Simulation summary

Sr2AuBi [Fm-3m] by r²SCAN+rVV10 → ρ$_{calc}$ 7.78 g/cc, ΔE vs. competing phases 37 meV per atom, cohesive energy E$_{c}$ 3.51 eV per atom
PbAg$_{6}$Br$_{8}$ [Fm$\bar{3}$m, #225] by r²SCAN+rVV10 → ρ$_{calc}$ 6.49 g/cc, ΔE vs. competing phases 19 meV per atom, cohesive energy E$_{c}$ 2.81 eV per atom
PtRh$_{5}$Hf$_{2}$B [I4mm, #107] by r²SCAN → ρ$_{calc}$ 13.87 g/cc, cohesive energy E$_{c}$ 6.70 eV per atom, electronic DOS g(E$_{F}$) 0.671 per eV per atom
ReMoU$_{3}$Pa [P3m1, #156] by r²SCAN+rVV10 → ρ$_{calc}$ 18.61 g/cc, ΔE vs. competing phases 72 meV per atom, cohesive energy E$_{c}$ 6.46 eV per atom, electronic DOS g(E$_{F}$) 0.61 per eV per atom
Cs4Mg3Hg3Te8 [I222] by r²SCAN+rVV10 → ρ$_{calc}$ 5.49 g/cc, cohesive energy E$_{c}$ 2.64 eV per atom
LaNa$_{3}$N [P4/nmm, #129] by r²SCAN → ρ$_{calc}$ 2.48 g/cc, cohesive energy E$_{c}$ 2.97 eV per atom, electronic DOS g(E$_{F}$) 0.308 per eV per atom
BiInLi$_{2}$ [Fm$\bar{3}$m, #225] by r²SCAN+rVV10 → ρ$_{calc}$ 6.46 g/cc, ΔE vs. competing phases 33 meV per atom, cohesive energy E$_{c}$ 2.50 eV per atom, electronic DOS g(E$_{F}$) 0.05 per eV per atom
NbAgCs$_{2}$Te$_{4}$ [C2, #5] by r²SCAN+rVV10 → ρ$_{calc}$ 5.19 g/cc, ΔE vs. competing phases 7 meV per atom, cohesive energy E$_{c}$ 3.50 eV per atom
ZrPb$_{2}$Ba$_{2}$O$_{6}$ [R$\bar{3}$, #148] by r²SCAN → ρ$_{calc}$ 6.19 g/cc, ΔE vs. competing phases 118 meV per atom, cohesive energy E$_{c}$ 5.46 eV per atom
Sc4TiO8 [Amm2] by r²SCAN → ρ$_{calc}$ 3.56 g/cc, ΔE vs. competing phases 21 meV per atom, cohesive energy E$_{c}$ 7.05 eV per atom
Bi$_{4}$Se$_{2}$S [R$\bar{3}$m, #166] by r²SCAN+rVV10 → ρ$_{calc}$ 8.13 g/cc, ΔE vs. competing phases 11 meV per atom, cohesive energy E$_{c}$ 2.97 eV per atom, electronic DOS g(E$_{F}$) 0.08 per eV per atom [lab value: density 8.12 g/cm³ (laitakarite)]
iron sesquioxide [Ia$\bar{3}$, #206] by r²SCAN+U → ρ$_{calc}$ 5.07 g/cc, ΔE vs. competing phases 39 meV per atom [lab value: Fe2O3 (α (hematite), R-3c): density 5.26 g/cm³]
SnPbTe$_{2}$ [R$\bar{3}$m, #166] by r²SCAN+rVV10 → ρ$_{calc}$ 7.32 g/cc, ΔE vs. competing phases 5 meV per atom, cohesive energy E$_{c}$ 3.28 eV per atom
NdB$_{2}$C [R$\bar{3}$m, #166] by r²SCAN → ρ$_{calc}$ 5.99 g/cc, ΔE vs. competing phases 28 meV per atom, electronic DOS g(E$_{F}$) 0.24 per eV per atom
InYTe$_{2}$ [R$\bar{3}$m, #166] by r²SCAN → ρ$_{calc}$ 5.59 g/cc, ΔE vs. competing phases 22 meV per atom, cohesive energy E$_{c}$ 3.92 eV per atom
GaBiTe [R$\bar{3}$m, #166] by r²SCAN+rVV10 → ρ$_{calc}$ 6.83 g/cc, ΔE vs. competing phases 47 meV per atom, cohesive energy E$_{c}$ 2.92 eV per atom, electronic DOS g(E$_{F}$) 0.05 per eV per atom